Calculated properties

Q: What does r2SCAN+U give for Sr2MnSF4 [P63/mmc, No. 194]?
A: The maximum local magnetic moment is 4.24 μ_B, the magnetic polarization J is 0.00 T and the ferromagnetic stabilization energy relative to the lowest competing magnetic order is -61 meV per magnetic atom.

Q: What does DFT (r2SCAN) give for LaRuIr2Si2 [Imma]?
A: The maximum local magnetic moment is 0.19 μ_B, the magnetic polarization J is 0.02 T, the magnitude of the spin polarization at the Fermi level is 9 % and the ferromagnetic stabilization energy relative to the lowest competing magnetic order is 0.0 meV per magnetic atom.

Q: What does DFT (r2SCAN) give for BaFe2Al9 [P6/mmm, No. 191]?
A: The maximum local magnetic moment is 1.19 μ_B, the magnetic polarization J is 0.00 T, the magnitude of the spin polarization at the Fermi level is 0.0 % and the ferromagnetic stabilization energy relative to the lowest competing magnetic order is -29 meV per magnetic atom.

Task: estimate the DFT (r2SCAN) result for Na2LiSn [P63/mmc, No. 194] (remark: the magnetic order is undecided).
Answer: maximum local magnetic moment 0.05 μ_B, magnetic polarization J 0.02 T and magnitude of the spin polarization at the Fermi level 30 %

Task: estimate the r2SCAN+U result for CrWF6 [R-3].
Answer: maximum local magnetic moment 2.36 μ_B, magnetic polarization J 0.00 T and ferromagnetic stabilization energy relative to the lowest competing magnetic order -4 meV per magnetic atom

Q: What does DFT (r2SCAN) give for La9Ni2Sb8 [P31m, No. 157]?
A: The maximum local magnetic moment is 0.14 μ_B, the magnetic polarization J is 0.01 T, the magnitude of the spin polarization at the Fermi level is 8 % and the ferromagnetic stabilization energy relative to the lowest competing magnetic order is 21 meV per magnetic atom.

Task: estimate the r2SCAN+U+rVV10 result for Li2MnAuF8 [P-1, No. 2] (remark: the magnetic order is undecided).
Answer: maximum local magnetic moment 3.23 μ_B, magnetic polarization J 0.00 T and ferromagnetic stabilization energy relative to the lowest competing magnetic order 0.0 meV per magnetic atom

Q: What does r2SCAN+U give for NiMnSb2O8 [Imm2]?
A: The maximum local magnetic moment is 2.75 μ_B, the magnetic polarization J is 0.45 T and the ferromagnetic stabilization energy relative to the lowest competing magnetic order is 2.4 meV per magnetic atom.

Task: estimate the DFT (r2SCAN) result for Sr2FeCuP2F2 [Pccm, No. 49].
Answer: maximum local magnetic moment 2.82 μ_B, magnetic polarization J 0.00 T and ferromagnetic stabilization energy relative to the lowest competing magnetic order -336 meV per magnetic atom

Q: What does DFT (r2SCAN) give for KCuFe2Se4 [P2]?
A: The maximum local magnetic moment is 3.32 μ_B, the magnetic polarization J is 0.00 T and the ferromagnetic stabilization energy relative to the lowest competing magnetic order is -390 meV per magnetic atom.

Q: What does DFT (r2SCAN) give for Ti2VCo3B3 [Amm2, No. 38]?
A: The maximum local magnetic moment is 1.17 μ_B, the magnetic polarization J is 0.00 T, the magnitude of the spin polarization at the Fermi level is 0.0 % and the ferromagnetic stabilization energy relative to the lowest competing magnetic order is -11 meV per magnetic atom.

Q: What does DFT (r2SCAN) give for La2MnFeSi2 [P-4m2, No. 115] (remark: the magnetic order is undecided)?
A: The maximum local magnetic moment is 3.48 μ_B, the magnetic polarization J is 0.10 T and the magnitude of the spin polarization at the Fermi level is 34 %.

Q: What does DFT (r2SCAN) give for MnRu2Ga2Ge2 [I41]?
A: The maximum local magnetic moment is 4.07 μ_B, the magnetic polarization J is 0.00 T, the magnitude of the spin polarization at the Fermi level is 0.0 % and the ferromagnetic stabilization energy relative to the lowest competing magnetic order is -27 meV per magnetic atom.

Task: estimate the DFT (r2SCAN) result for UMnC2 [Pnma].
Answer: maximum local magnetic moment 2.27 μ_B, magnetic polarization J 0.00 T, magnitude of the spin polarization at the Fermi level 0.0 % and ferromagnetic stabilization energy relative to the lowest competing magnetic order -13 meV per magnetic atom

Task: estimate the DFT (r2SCAN) result for KCuMnF6 [I-4m2, No. 119].
Answer: maximum local magnetic moment 3.17 μ_B, magnetic polarization J 0.28 T, magnitude of the spin polarization at the Fermi level 100 % and ferromagnetic stabilization energy relative to the lowest competing magnetic order 17 meV per magnetic atom

Task: estimate the DFT (r2SCAN) result for La2V2O3Te2 [I4/mmm, No. 139].
Answer: maximum local magnetic moment 1.96 μ_B, magnetic polarization J 0.00 T and ferromagnetic stabilization energy relative to the lowest competing magnetic order -332 meV per magnetic atom